monoclinic CaAs₂ in P2₁/m, monoclinic was studied in PBEsol, where its G_Hill equals 30.78 GPa, its Hill-averaged Young's modulus equals 76.98 GPa, its ν (Hill average) equals 0.251, its longitudinal wave speed c_L in a polycrystal equals 4.407 km s⁻¹, its transverse sound velocity v_t of the polycrystalline aggregate equals 2.542 km s⁻¹ and its elastic-constant Debye temperature T_D equals 299.6 K. hexagonal SrAuP in P-6m2, hexagonal was studied in MACE-MPA-0 (machine-learned potential), where its G_Hill equals 33.02 GPa, its Hill-averaged Young's modulus equals 84.45 GPa, its C11 equals 126.0 GPa, its C12 equals 53.64 GPa, its C13 equals 35.12 GPa and its C33 equals 87.76 GPa. Within HSE06, neutral Laᵢ in monoclinic NaLa₂TlTe₄ in P2/m, monoclinic (supercell of 32 atoms) is found to have a computed largest eigenvalue gap in the neighborhood of the Fermi level of 1.174 eV and a computed occupied-unoccupied gap of 0.000 eV. Within r2SCAN, the (100) face of monoclinic ordered In₀.₈Ga₀.₂P₀.₄As₀.₆ in C2, monoclinic (14.0 Å thin film) is found to have a surface energy σ of 0.94 J m⁻². Within LDA, Se_{P} in rhombohedral Sc₈P₃S₄O in R-3m, rhombohedral (1/6 substitution) is found to have a near-Fermi-level density of states (DOS, window half-width ≈ 0.4 eV) of 0.439 states/eV per atom. Within r2SCAN, Mo substituting for Ti in Mg2TiGa in P4/mmm (1 in 8) is found to have a lattice constant a of 4.044 Å, a lattice parameter c of 4.306 Å, an average nearest-neighbor distance at the 12-coordinate dopant site of 2.893 Å and a volume change per atom of -0.986 %. Within PBEsol, Mg_{Mn} (site 1 of 2) in rhombohedral CoMn₂TiO₆ in R3, rhombohedral (1/8 substitution) (remark: doubtful: the moment doesn't fit the electron count, so bands are partly filled on this k-mesh) is found to have a net spin magnetic moment per cell of 18.34 μB and a maximum local spin moment of 3.698 μB. Tl3Sb2AsTe6 in C2/m was studied in HSE06, where its computed energy band gap equals 0.60 eV. Within GW (G0W0 from PBE), monoclinic Cd₃Zn₃TeS₃Se₂ in Cm, monoclinic is found to have a computed energy band gap of 1.47 eV. Within SevenNet-0 (machine-learned potential), tetragonal Ni₂HfGe₂ in P4/nmm, tetragonal is found to have a volume per atom of 14.7 Å³ per atom. Within rVV10, Zr2Sn3S3Se7 in Cm is found to have a heat of formation of -0.73 eV/atom. The (001) face of tetragonal YZr₂N₃ in I4/mmm, tetragonal (13.9 Å thin film) was studied in optB86b-vdW, where its near-Fermi-level density of states (DOS, window half-width ≈ 0.2 eV) equals 0.274 states/eV per atom. Within PBEsol, tetragonal RbNa₂SbO₄ in I-42m, tetragonal is found to have a G_Hill of 18.60 GPa, a Hill-averaged Young's modulus of 48.08 GPa, a C11 of 88.42 GPa, a C12 of 27.50 GPa and a C13 of 26.55 GPa. Within r2SCAN, tetragonal ordered Ge₀.₅Sn₀.₅Se₀.₁₂₅S₀.₁₂₅Te₀.₇₅ in I4mm, tetragonal is found to have a computed energy band gap of 0.32 eV. Neutral V_{Au} in tetragonal Ba₂Au in I4/mcm, tetragonal (24-atom cell, Ba-rich growth conditions) was studied in r2SCAN, where its defect formation energy equals 0.17 eV. Within PBEsol, Cl_{O} (site 2 of 3) in monoclinic BaSrPtO₃ in C2/m, monoclinic (1/18 substitution) is found to have a substitution energy of 1.68 eV. tetragonal NpIr₂Si₂ in P4/nmm, tetragonal was studied in PBEsol+SOC (remark: not the ground state), where its near-Fermi-level density of states (DOS, window half-width ≈ 0.2 eV) equals 1.537 states/eV per atom, its maximum local spin moment equals 2.865 μB and its maximum absolute local orbital moment equals 3.197 μB. hexagonal MoPt₃Pd₃ in P6₃/m, hexagonal was studied in vdW-DF-cx, where its near-Fermi-level density of states (DOS, window half-width ≈ 0.4 eV) equals 0.927 states/eV per atom. The (010) face of monoclinic Pt₂NiCuAl₆ in Cm, monoclinic (8.3 Å thin film) was studied in GAM (remark: doubtful), where its near-Fermi-level density of states (DOS, window half-width ≈ 0.2 eV) equals 0.406 states/eV per atom. orthorhombic UTcC₂ in Pnma, orthorhombic was studied in PBEsol, where its volume per atom equals 11.8 Å³ per atom. Neutral Te_{S} in rhombohedral La₈AsTe₄S₃ in R-3m, rhombohedral (supercell of 32 atoms) was studied in HSE06, where its near-Fermi-level density of states (DOS, window half-width ≈ 0.4 eV) equals 0.364 states/eV per atom. The (001) surface of MgCdO2 in Pmmn (12.8 Å film) was studied in r2SCAN, where its conduction band minimum below the vacuum level equals 4.16 eV. Within PBEsol, tetragonal PtAu₄Cu₅ in P4/mmm, tetragonal is found to have a near-Fermi-level density of states (DOS, window half-width ≈ 0.2 eV) of 0.317 states/eV per atom. Within HSE06, neutral V_{La} (site 1 of 2) in tetragonal La₈Si₅As in I-4, tetragonal (supercell of 28 atoms) (remark: doubtful: the average over energy may be far from the value at the Fermi level itself, and can even change the other way) is found to have a near-Fermi-level density of states (DOS, window half-width ≈ 0.4 eV) of 0.411 states/eV per atom.